DFT results

1. vacancy left by removing one Ru atom from the Al/Ru-terminated (110) surface of Os2Al3-type Ru2Al3, ideal cut: r2SCAN meta-GGA (remark: not checked against measurements; a lower path may exist; uses lower magnetic states in which it wasn't relaxed; this ideal face wouldn't be stable in equilibrium) jump attempt frequency across [-110] in Vineyard's harmonic transition state theory 58 THz, ν_imag at the saddle point (magnitude), across [-110] 2.6 THz